elementary step CH₂CHCHCH₂O* + O* → CH₂CHCHCHO* + OH* on Rh(111) by r2SCAN+rVV10//rev-vdW-DF2 (remark: not checked against measurements; the slab's lower magnetic state isn't used) → surface reaction energy ΔE, each adsorbate in its own cell -0.37 eV
amorphous SiO₂ with a surface F density of 4.1 nm⁻², reaction F* + HfCl4 → Cl* + HfFCl3, A = 1.45 nm² per cell by r2SCAN+rVV10 (remark: not checked against measurements; one patch of a glass that a learned potential made; the slab has a lower form) → final-state energy with products adsorbed, relative to reactants at infinite separation -0.04 eV, ΔE, separated reactants → separated products 0.36 eV, byproduct desorption energy, E_des 0.39 eV
AlH(CH₃)F* → Al(CH₃)F* + H* on Al/Rh-terminated RhAl(110) by RPBE//rev-vdW-DF2 (remark: this method puts whole depositions too far uphill) → surface reaction energy ΔE, each adsorbate in its own cell 0.04 eV
loss of one Br atom from adsorbed Al(CH₃)Br to the Mo(111) surface, leaving Al(CH₃)* and Br* by optB88-vdW//rev-vdW-DF2 (remark: this method puts whole depositions too far uphill) → surface reaction energy ΔE, each adsorbate in its own cell -0.34 eV
the reaction Hacac* → acac* + H* on Ir(111), Hacac: acetylacetone (enol), acac: acetylacetonate by r2SCAN+rVV10//rev-vdW-DF2 (remark: not checked against measurements) → surface reaction energy ΔE, each adsorbate in its own cell -0.12 eV
cyclo[C(CH₂CH₃)(SiI₂)CHCHCHCH]* decomposition to adsorbed ethylcyclopentadienyl and SiI₂* over Ni/Si-terminated NiSi(111) by r2SCAN+rVV10//rev-vdW-DF2 (remark: not checked against measurements; the surface itself rearranges; a bond is so stretched that an adsorbate may be little more than its pieces) → surface reaction energy ΔE, each adsorbate in its own cell -0.95 eV
the reaction Ta(NH)Br2* → TaBr2* + NH* on N-terminated ε-TaN(10-11) by r2SCAN+rVV10//rev-vdW-DF2 (remark: this method puts whole depositions too far uphill) → surface reaction energy ΔE, each adsorbate in its own cell 0.59 eV
W(110) with a (2×1) array of threefold-coordinated O adatoms at a coverage of 0.5 ML, reaction aniline → NHPh* + H* (by N-H scission, with the H going to the surface's O), A = 1.13 nm² per cell by optB88-vdW//r2SCAN+rVV10 (remark: not checked against measurements) → energy of the adsorbed products relative to the separated reactants, with surface annealing -0.67 eV